DFT results

## LaY2Sn (Cmcm, orthorhombic)
r²SCAN results
Bader volume averaged over La sites: 29.0 Å^3
Bader volume averaged over Y sites: 26.4 Å^3
Bader volume averaged over Sn sites: 46.8 Å^3